Computed values

We ran HSE06 on a (001) slab of MgCuP (P4/nmm, tetragonal) (12.2 Å thin film) and found that its calculated band gap is 0.92 eV.

We ran HSE06 on ZrAgAl (P6_3/mmc, hexagonal) (remark: doubtful: it includes the strain energy of another functional's geometry) and found that its formation energy is -0.28 eV per atom.

We ran sX-LDA on a (010) slab of Ba2GeBi2 (C2/m, monoclinic) (9.2 Å thin film) (remark: doubtful) and found that its electron affinity is 3.38 eV.

When Zr3AlN (Cmcm, orthorhombic) is calculated with PBEsol, the density of states within about 0.4 eV of the Fermi level is 0.619 states/eV per atom.

We ran PBEsol on a (110) slab of FeCo4 (I4/m, tetragonal) (8.8 Å thin film) and found that its mean distance to the nearest neighbour is 2.378 Å, its distance between the film's outermost nuclei is 7.523 Å and its shortest distance between two atoms is 2.325 Å.

We ran r2SCAN on neutral interstitial phosphorus in In7GaP4As4 (Pmm2, orthorhombic) (32-atom host supercell) and found that its net spin moment of the cell is 1 μB and its largest spin moment on one atom is 0.182 μB.

When a neutral oxygen monovacancy in Ba4Cu3O6Se (Im-3m, cubic) (28-atom host supercell) is calculated with r2SCAN+D3(BJ)-ATM, the density of states within about 0.4 eV of the Fermi level is 0.204 states/eV per atom.

When Zr2Pd2AlSb (I-42d, tetragonal) is calculated with PBEsol, the hole mass (harmonic mean over directions) is 0.549 m_e, the shear modulus (Hill average) is 59.28 GPa, the Young's modulus (Hill average) is 154.6 GPa, the elastic constant C11 is 198.8 GPa and the elastic constant C12 is 99.06 GPa.

We ran PBEsol on CaCu2GaGe (Imm2, orthorhombic) and found that its formation energy is -0.33 eV per atom.

We ran MACE-MPA-0 (machine-learned potential) on InAl3P2Sb2 (Cmm2, orthorhombic) and found that its bulk modulus is 65 GPa.

We ran r2SCAN on a (001) slab of Ta5Nb6Pd (Immm, orthorhombic) (13.7 Å thin film) and found that its surface energy is 2.66 J/m².

We ran evGW0@r2SCAN on a 2D form of GeBiTe3 (P-31m, trigonal) (thickness 1 layer) and found that its calculated band gap is 2.30 eV.

When a (100) slab of SrAuIn (Pnma, orthorhombic) (7.7 Å thin film) is calculated with PBEsol, the work function is 3.66 eV.

We ran HISS on a neutral cobalt monovacancy in Co3AuN (Pm-3m, cubic) (35-atom host supercell) and found that its net spin moment of the cell is 35.81 μB and its largest spin moment on one atom is 1.868 μB.

When the (10-10) surface of Cd2ZnS3 (P63mc) (3.5 Å film) is calculated with PBEsol, the electron affinity is 3.64 eV.

When a neutral N vacancy (next to 3 Si and 1 Sn) in SnGe2Si3N8 (R3m) (28-atom cell, from the pure elements) is calculated with PBEsol, the formation energy is 2.94 eV.

When the (010) surface of In4GaP4As (Imm2) (4.1 Å film) is calculated with AM05 (remark: doubtful: it includes the strain energy of another functional's geometry), the surface energy is 0.50 J/m².

When MgSnFeF6 (C2, monoclinic) is calculated with PBEsol+DMFT, the largest lasting moment of a d shell in the paramagnet is 3.917 μB and the largest instantaneous moment of a d shell is 3.927 μB.

We ran r2SCAN on neutral gold on the zirconium site in A15 Zr3Au (32-atom simulation cell, Zr-rich chemical potentials) and found that its formation energy is 1.47 eV.

We ran PET-OMat-S (machine-learned potential) on Zr2TiNi4Si4 (Imm2) and found that its transverse speed of sound in a polycrystal is 3.978 km/s and its elastic Debye temperature is 547.0 K.

We ran r2SCAN+D3(BJ) on a (11-20) slab of MgLuAlO4 (R3m, rhombohedral) (8.4 Å thin film) and found that its ionization potential is 5.54 eV.

When a ruthenium atom occupying an indium lattice site (6-fold site) in Pt2In3 (P-3m1, trigonal) (1 in every 18 substituted) is calculated with r2SCAN, the density of states within about 0.4 eV of the Fermi level is 0.366 states/eV per atom.

When a (010) slab of Hg5SeTe4 (Cm, monoclinic) (6.8 Å thin film) is calculated with PBEsol, the electron affinity is 4.24 eV.

We ran PBEsol+D3(BJ) on a (100) slab of KNa2P (Pmmn, orthorhombic) (4.9 Å thin film) (remark: doubtful: it includes the strain energy of another functional's geometry) and found that its surface energy is 0.57 J/m².